DFT results

At the PBEsol level, S migration by the interstitial mechanism in rutile GeO2 (P42/mnm) (path: the lowest for long-range travel along one line, charge 0) (remark: a rival form or path lies close; not checked against measurements) shows a pressure derivative of the migration barrier, dE_m/dP of -1.9 Å^3, a strain derivative of the migration barrier for biaxial strain in the (001) plane (tensile positive) of 127 meV/% and a slope of the hopping barrier versus tensile strain for uniaxial loading along [100] of 31 meV/%.